Calculated properties

At the r2SCAN level, CdZn4S3Te2 [R3m] shows a calculated energy gap of 0.83 eV.
According to PBEsol, IrCu<sub>2</sub>Zn intermetallic [I4/mmm] (remark: without LO-TO splitting) has a highest optical phonon frequency at Γ of 234 cm-1.